Within HSE06, Mg2ZnO3 (Cmc21) is found to have a volume of 11.8 Å³ per atom.
Within r²SCAN, TiNbMoN3 (R3) is found to have a magnetic moment of 0.00 μB per atom.
Within r2SCAN+rVV10, Ba2LuInTe5 (Cmc2_1) is found to have a volume of 36.0 Å³ per atom.
an orthorhombic CaNbO3(110) slab was studied in r²SCAN, where its surface energy equals 1.37 J/m².
Li2MnTe2 (P-3m1) was studied in r²SCAN, where its magnetic moment equals 0.00 μB per atom.
Within r2SCAN+rVV10, Bi4Cu4O4S5 (P4/mmm) is found to have a magnetic moment of 0.00 μB per atom.
Within r²SCAN, AgZn2AlTeS3 (Pmn2_1) is found to have a density of 4.49 g/cm³, an energy above competing phases of 48 meV/atom and a cohesive energy of 3.37 eV/atom.
Y2Ni4Ga3 (Cmce) was studied in r²SCAN, where its magnetic moment equals 0.00 μB per atom.
RbHfAsSe (P2_1/m) was studied in r2SCANh, where its magnetic moment equals 0.00 μB per atom.
a NaHf2Ta4Bi2(001) slab (I4/mmm) was studied in r²SCAN, where its surface energy equals 0.38 J/m².
Within r2SCAN+U, Ni5OF8 (C2/m) is found to have a formation energy of -2.10 eV per atom.
Ru2ZrGe (Fm-3m) was studied in r2SCAN+rVV10, where its volume equals 15.1 Å³ per atom.
Within r2SCAN+rVV10, an Y3AsSe3(100) slab (Pm-3m) (remark: may be polar) is found to have a surface energy of 0.74 J/m².
GdAg14Cd6GaSn6Te14Se14 (C2) was studied in r2SCAN+rVV10, where its formation energy equals -0.35 eV per atom.
Within r²SCAN, Pd3Pt5Au4 (P-1) is found to have a calculated band gap of 0.00 eV.
rubidium tetrathiotungstate (C2/m) was studied in r2SCAN+rVV10, where its calculated least direct gap equals 2.27 eV and its calculated band gap with spin-orbit coupling equals 2.14 eV.